{"compound": "CH₃N* → CH₃* + N* on the Al-terminated NiAl(100) surface", "method": "r²SCAN+rVV10//rev-vdW-DF2", "remark": "not checked against measurements", "reaction energy (each species adsorbed separately) [eV]": -1.12}
{"compound": "the reaction AlH2(N(CH3)2)* → AlH2* + N(CH3)2* on Al/Cu-terminated θ-CuAl2(101)", "method": "rev-vdW-DF2", "remark": "this method puts whole depositions too far uphill", "reaction energy (each species adsorbed separately) [eV]": 0.36}
{"compound": "a-SiO₂ with 4.1 OH/nm²", "system": "reaction O-H* + O-ZnCl* → (O)2Zn* + HCl (later ligand exchange; following O-H* + ZnCl2 → O-ZnCl* + HCl; the grafted Zn is bonded to one O and one OH of the surface), A = 1.45 nm² per surface cell", "method": "HSE06-D3(BJ)//r²SCAN+rVV10", "remark": "not checked against measurements; may be largely strain; one patch of a glass that a learned potential made", "reaction energy (to the separated products) [eV]": 2.02, "reaction energy (to the adsorbed products, before desorption) [eV]": 1.49, "desorption energy of the gaseous product [eV]": 0.53}
{"compound": "the reaction SiH3CH3* → CH3* + SiH3* on Si-terminated tetragonal MoSi2(112) precovered with 6.5 Br per nm²", "system": "1.24 nm² cell", "method": "rev-vdW-DF2", "remark": "not checked against measurements; the surface itself rearranges; the layer rearranges into a higher form than its reference, and a lower one may exist; the layer has a lower arrangement that the search missed", "reaction energy (each species adsorbed separately) [eV]": -0.15}
{"compound": "the reaction Hf(CH3O)(MeCp)2(CH3)* → Hf(MeCp)2(CH3)* + CH3O* on Hf/N-terminated HfN(100)", "method": "optB88-vdW//rev-vdW-DF2", "remark": "this method puts whole depositions too far uphill", "reaction energy (each species adsorbed separately) [eV]": 0.26}
{"compound": "hydroxylated hexagonal La₂O₃(0001) surface with 10.0 OH/nm²", "system": "reaction OH* + H2S → SH* + H2O (surface group's replacement), A = 1.20 nm² per surface cell", "method": "RPBE//r²SCAN+rVV10", "remark": "not checked against measurements; the product isn't quite the equation's", "reaction energy (from the separated reactants to the separated products) [eV]": -0.12, "reaction energy (from the separated reactants to the adsorbed products, before desorption) [eV]": -0.14, "desorption energy of the gaseous product [eV]": 0.02}
{"compound": "SiH₄* + Cl* → SiH₃* + HCl* over Mo(321) at an Cl precoverage of 7.2 per nm²", "system": "in-plane cell area 1.11 nm²", "method": "optB88-vdW//rev-vdW-DF2", "remark": "not checked against measurements; an adsorbed state may be short-lived; it may split as it lands", "reaction energy (each species adsorbed separately) [eV]": 0.53}
{"compound": "amorphous Si₃N₄ surface terminated with 4.3 NH₂ and 4.3 NH per nm²", "system": "etch step (*N)3Si(NH2) + HF(g) + NH3(g) → (*N)2SiF(NH2) + *NH + NH3(g) (HF breaking the Si-N back bond, with NH3 as the proton's relay), at the silicon atom originally bound to nitrogen at 1.73, 1.73, 1.79 and 1.79 Å, with the 1.79 Å bond being cleaved, 1.16 nm² slab model", "method": "r²SCAN+rVV10", "remark": "not checked against measurements; one patch of a glass that a learned potential made; one site of one small amorphous model; the product has a lower form; the surface is metastable, as it has a lower form", "reaction energy (from the separated reactants to the separated products, at the best site found) [eV]": -2.14}
{"compound": "AlN(10-10), with one NH2 on each top Al and one H on each top N", "system": "reaction N-AlEt2* + NH2 → N-AlEt(NH2)* + Et (ligand's substitution by a radical; following N-H* + AlEt3 → N-AlEt2* + C2H6; the grafted Al is bonded to one N and one NH2 of the surface), 0.93 nm² cell", "method": "rev-vdW-DF2//r²SCAN+rVV10", "remark": "not checked against measurements", "reaction energy (from the separated reactants to the separated products) [eV]": -1.60}
{"compound": "the reaction SiH2I2* → SiH2I* + I* on Si-terminated tetragonal WSi2(112) precovered with 4.8 CH3 per nm²", "system": "1.24 nm² cell", "method": "rev-vdW-DF2", "remark": "not checked against measurements; the surface itself rearranges", "reaction energy (each species adsorbed separately) [eV]": -0.12}
{"compound": "elementary step HCOOH* → HCOO* + H* on CO-covered Ru(0001) with 5.9 preadsorbed CO per nm²", "system": "in-plane cell area 1.02 nm²", "method": "rev-vdW-DF2", "remark": "not checked against measurements", "reaction energy (each species adsorbed separately) [eV]": -0.90}
{"compound": "otherwise bare Ge(001)-(2×1)", "system": "reaction SH* → S* + H* (decomposition of an adsorbed fragment; the group's H moves to a surface Ge atom that is bonded to its site, and its S atom bonds to a surface Ge atom that is two bonds from its site) at neighbouring atoms of two dimers in one row (Ge-SH and Ge-H), A = 2.56 nm² per surface cell", "method": "HSE06-D3(BJ)//r²SCAN+rVV10", "remark": "not checked against measurements", "reaction energy (to the product, at the best site found) [eV]": 0.00}
{"compound": "reaction Ru(cyclo[C(CH2CH2)CHCHCHCH])(EtCp)* → Ru(EtCp)* + cyclo[C(CH2CH2)CHCHCHCH]* on Al/Ru-terminated RuAl(110)", "method": "r²SCAN+rVV10//rev-vdW-DF2", "remark": "this method puts whole depositions too far uphill; an adsorbate's ring lies on the surface, and has nearly left its metal; the slab's lower magnetic state isn't used", "reaction energy (each species adsorbed separately) [eV]": -0.70}
{"compound": "surface reaction CH₃NCH₂_ads → CH₃NCH_ads + H_ads on CoSi₂(110), Co/Si termination", "method": "RPBE//rev-vdW-DF2", "remark": "not checked against measurements", "reaction energy (each species adsorbed separately) [eV]": 0.26}
{"compound": "reaction Al(N(CH3)2)2(Cp)* → Al(N(CH3)2)2* + (Cp)* on Al/Cu-terminated η2-CuAl(001) (axes b < c < a)", "method": "RPBE//rev-vdW-DF2", "remark": "this method puts whole depositions too far uphill; an adsorbate's ring lies on the surface, and has nearly left its metal", "reaction energy (each species adsorbed separately) [eV]": -0.59}
{"compound": "the reaction Ir(MeCp)* + H* → Ir* + MeCpH* on Ir(100)", "system": "MeCpH: 1-methylcyclopentadiene", "method": "optB88-vdW//rev-vdW-DF2", "remark": "this method puts whole depositions too far uphill", "reaction energy (each species adsorbed separately) [eV]": 0.64}
{"compound": "the reaction CH3N(CH3)CHC(CH2)O* → CH3N(CH2)CHC(CH2)O* + H* on Ni/Si-terminated NiSi(010) (axes b < a < c)", "method": "r²SCAN+rVV10//rev-vdW-DF2", "remark": "not checked against measurements", "reaction energy (each species adsorbed separately) [eV]": -0.48}
{"compound": "dissociation of adsorbed CH₂CHCH₂ into CH₂CHCH* and H* on Ni-terminated δ-Ni₂Si(100) (lattice parameters b < a < c) bearing 11.5 Si atoms per nm²", "system": "in-plane cell area 1.05 nm²", "method": "r²SCAN+rVV10//rev-vdW-DF2", "remark": "not checked against measurements; the surface itself rearranges; the layer rearranges into a higher form than its reference, and a lower one may exist", "reaction energy (each species adsorbed separately) [eV]": 0.22}
{"compound": "otherwise H-covered InN(0001)-(2×2) N-adatom surface", "system": "reaction C2H5* + H* → C2H6(g) (recombinative desorption) at an adatom and the nearest rest atom (N-C2H5 and In-H), A = 1.30 nm² per surface cell", "method": "r²SCAN+rVV10", "remark": "not checked against measurements", "reaction energy (to the adsorbed products, before desorption) [eV]": 1.43}
{"compound": "hydrogenated amorphous silicon carbide (SiC:H) with 42% H (modelled as Si40C44H60)", "system": "reaction Si-H + HBr → Si-Br + H2 of one molecule with one Si-H bond, at one 1.5 Å bond picked for a low transition state, with the attacked Si bonded to 1 H and 3 C, and the leaving H to 1 Si", "method": "r²SCAN on r²SCAN+rVV10 geometries", "remark": "the same calculation in r2SCAN+rVV10 missed its lab check on reaction energies; the glass is a bond-switching model", "reaction energy (from the free gas and the empty glass, with the by-product removed to the gas, negative if favourable) [eV]": -0.38}
{"compound": "CH₃CH* → CH₂CH* + H* on D0₂₃-ZrAl₃(110), Al-terminated", "method": "RPBE//rev-vdW-DF2", "remark": "not checked against measurements", "reaction energy (each species adsorbed separately) [eV]": 0.55}
{"compound": "SiFI₃* → SiFI₂* + I* on Si-terminated HfSi(210) (b < c < a)", "method": "optB88-vdW//rev-vdW-DF2", "remark": "not checked against measurements; an adsorbate has partly split", "reaction energy (each species adsorbed separately) [eV]": -0.75}
{"compound": "otherwise clean Si(001)-2×1 with in-plane strain ε∥ = −1.5%", "system": "reaction GeH3* → GeH2* + H* (decomposition of an adsorbed fragment; the group's H moves to a surface Si atom that is three or more bonds from its site, and its Ge atom bonds to a surface Si atom that is bonded to its site) at the two atoms of one dimer (Si-GeH3 and Si-H), A = 2.29 nm² per surface cell", "method": "HSE06-D3(BJ)//r²SCAN+rVV10", "remark": "not checked against measurements; its electronic state is in doubt", "reaction energy (to the product, at the best site found) [eV]": -1.02}
{"compound": "surface site with coordination number 5 on α-AlF₃(011̄2)", "system": "ligand transfer F* + Al(C2H5)3 → C2H5* + AlF(C2H5)2, which hands C2H5 to a top Al atom (originally bonded to 5 F), surface area of 1.92 nm² per cell", "method": "r²SCAN+rVV10", "remark": "not checked against measurements; the product has a lower form", "reaction energy (from the separated reactants to the separated products) [eV]": 0.99, "desorption energy of the gaseous product [eV]": 2.45}
{"compound": "dissociation step Mo(NH₂)(HI)I₂(ad) → Mo(NH₂)I₂(ad) + HI(ad) on β-Mo₂N(001) with mixed Mo/N termination", "method": "RPBE//rev-vdW-DF2", "remark": "this method puts whole depositions too far uphill; close to its periodic image, so may depend on the cell's size; the program warned about an electronic state", "reaction energy (each species adsorbed separately) [eV]": -0.40}
{"compound": "the reaction SiHI* → SiI* + H* on Si/Ti-terminated C54-TiSi2(131) (axes a < b < c)", "method": "rev-vdW-DF2", "remark": "not checked against measurements", "reaction energy (each species adsorbed separately) [eV]": -0.04}
{"compound": "reaction HCOOH* → HCOO* + H* on Rh(211) precovered with 1.7 hfac per nm²", "system": "1.78 nm² cell, hfac: hexafluoroacetylacetonate", "method": "optB88-vdW//rev-vdW-DF2", "remark": "not checked against measurements; the layer has a lower arrangement that the search missed; the search may have missed a lower arrangement of the layer", "reaction energy (each species adsorbed separately) [eV]": -0.66}
{"compound": "hydroxylated bixbyite-type In₂O₃(111), 3.4 bridging OH/nm²", "system": "etch step HBr(g) → Br (held as an anion, near the surface but with no covalent bond to it) + H (on 1 O) (HBr splitting its H-Br bond, starting over In and O), simulation cell of 1.78 nm²", "method": "HSE06-D3(BJ)//r²SCAN+rVV10", "remark": "not checked against measurements", "reaction energy (from the separated reactants to the product) [eV]": -1.99, "energy of the same dissociation (from the separated reactants to its lowest product found, which may be bonded otherwise than in the equation) [eV]": -2.27}
{"compound": "hydroxylated α-Al2O3(0001), with 5.1 terminal OH and 5.1 bridging OH per nm²", "system": "etch step *Al + *OH + HI(g) → *Al-I + H2O(g) (HI turning OH into H2O), 1.37 nm² cell", "method": "rev-vdW-DF2//r²SCAN+rVV10", "remark": "not checked against measurements", "reaction energy (from the separated reactants to the separated products) [eV]": -0.24, "reaction energy (from the separated reactants to the adsorbed products, before desorption) [eV]": -1.00, "desorption energy of the gaseous product [eV]": 0.76}
{"compound": "the reaction Ni(Me-amd)* → Ni(CH3NC(CH3)NCH2)* + H* on Al-terminated Ni2Al3(10-11)", "system": "Me-amd: N,N'-dimethylacetamidinate", "method": "optB88-vdW//rev-vdW-DF2", "remark": "this method puts whole depositions too far uphill", "reaction energy (each species adsorbed separately) [eV]": -0.29}
{"compound": "OSG (SiCOH) with a Si-CH₂-Si to Si-O-Si ratio of 1:3 (Si₃₂C₁₆O₄₈H₃₂ cell)", "system": "reaction Si-C + H2S → Si-SH + H-C of one molecule with one Si-C bond, attack at the Si of one SiO2C2 unit, 1.86 Å bond taken as typical, leaving C attached to 2 H and 2 Si at 107°, 110° and 115° to this bond", "method": "r²SCAN on r²SCAN+rVV10 geometries", "remark": "the same calculation in r2SCAN+rVV10 missed its lab check on reaction energies; the glass is a bond-switching model", "reaction energy (from the free gas and the empty glass, negative if favourable) [eV]": 0.85}
{"compound": "bare Ta(110) surface", "system": "reaction NMe2* → MeN=CH2* + H* (ligand's decomposition on a metal; following HNMe2 → NMe2* + H), A = 1.23 nm² per surface cell", "method": "r²SCAN+rVV10", "remark": "not checked against measurements; the starting surface has a lower form", "reaction energy (to the product, at the best site found) [eV]": -1.69}